Calculated properties

gaseous ScHEt2⁻, doublet, rearranged, anion of: diethylhydridoscandium by ωB97X-D3(BJ) => shortest scandium–hydrogen distance 1.920 angstrom, shortest scandium–carbon distance 2.239 angstrom